[LC-ωPBE-D3(BJ)/SMD//B3LYP-D4 with no outer waters] reaction [Cu(H2O)4]⁺ + C7H5O2⁻ ⇌ [Cu(C7H5O2)(H2O)2] + 2 H2O in aqueous solution, ligand, in any protonation state: benzoate (remark: the same calculation in ωB97M-V/SMD missed its lab check; the method's mean absolute error on like measurements is 8.8 log units): log10 of the binding constant at 25 °C = 7.0
[ωB97M-V/SMD//B3LYP-D4 with no outer waters] aqueous complexation of [In(H2O)6]³⁺ with the dianion C4H5NO4²⁻ yielding [In(C4H5NO4)(H2O)3]⁺ plus 3 H2O, ligand, in any protonation state: L-aspartate (remark: this method missed its lab check; the method's mean absolute error on like measurements is 8.1 log units): log10 of the binding constant at 25 °C = 28.3, standard Gibbs energy of reaction at 25 °C = -161.3 kJ/mol
[PBE0-D3(BJ)/SMD//B3LYP-D4 with no outer waters] formation of [Ru(C2H8N2)(H2O)4]²⁺ from [Ru(H2O)6]²⁺ and C2H8N2 with release of 2 H2O in aqueous solution, ligand, in any protonation state: ethylenediamine (remark: the same calculation in ωB97M-V/SMD missed its lab check; the method's mean absolute error on like measurements is 8.8 log units): log10 of the binding constant at 25 °C = 25.1
[ωB97M-V/C-PCM//B3LYP-D4 with no outer waters] the aqueous equilibrium [CrCl4(H2O)2]⁻ + Cl⁻ ⇌ [CrCl5(H2O)]²⁻ + H2O (remark: the same calculation in ωB97M-V/SMD missed its lab check): log10 of the binding constant at 25 °C = -0.1
[ωB97M-V/SMD//B3LYP-D4 with 12 explicit outer waters] aqueous-phase ligand exchange [Zn(H2O)6]²⁺ + C8H4O4²⁻ → [Zn(C8H4O4)(H2O)5] + H2O, ligand, in any protonation state: phthalate (remark: this method missed its lab check; the method's mean absolute error on like measurements is 1.8 log units): log10 of the binding constant at 25 °C = 4.7, standard Gibbs energy of reaction at 25 °C = -26.7 kJ/mol
[LC-ωPBE-D3(BJ)/SMD//B3LYP-D4 with no outer waters] reaction [Cu(H2O)4]⁺ + CH2N5⁻ ⇌ [Cu(CH2N5)(H2O)] + 3 H2O in aqueous solution, ligand, in any protonation state: 5-aminotetrazolate (remark: the same calculation in ωB97M-V/SMD missed its lab check; the method's mean absolute error on like measurements is 8.8 log units): log10 of the binding constant at 25 °C = 12.4
[PBE0-D3(BJ)/SMD//B3LYP-D4 with no outer waters] [Y(H2O)8]³⁺(aq) + SO4²⁻(aq) ⇌ [Y(SO4)(H2O)7]⁺(aq) + H2O, ligand, in any protonation state: sulfate (remark: the same calculation in ωB97M-V/SMD missed its lab check; the method's mean absolute error on like measurements is 8.8 log units): log10 of the binding constant at 25 °C = 12.5
[ωB97M-V/SMD//B3LYP-D4 with 12 explicit outer waters] substitution of NH2OH for H2O in aqueous [Co(NH2OH)(H2O)5]²⁺ to form [Co(NH2OH)2(H2O)4]²⁺, ligand, in any protonation state: hydroxylamine (remark: this method missed its lab check; the method's mean absolute error on like measurements is 1.8 log units): log10 of the binding constant at 25 °C = 3.1, standard Gibbs energy of reaction at 25 °C = -18.0 kJ/mol